Computed values

When PbSi5C4Ge2 in Pmm2 is calculated with GFN1-xTB (tight binding) (remark: without LO-TO splitting), the highest optical phonon frequency at Γ is 627 cm⁻¹.
We ran GGA-PBE on HfO<sub>4</sub>V in No. 26 and found that its near-Fermi-level density of states (DOS, window half-width ≈ 0.4 eV) is 0.188 states/eV per atom, its spin polarization around the Fermi energy is 88.18 % and its maximum local spin moment is 1.144 Bohr magnetons.
We ran WC on AgCuHgI<sub>4</sub> in No. 16 (remark: doubtful: it includes the strain energy of another functional's geometry) and found that its formation energy per atom is -0.38 eV per atom.
When Al<sub>4</sub>Co<sub>2</sub>IrNi in No. 25 is calculated with GGA-PBEsol, the formation energy per atom is -0.70 eV per atom.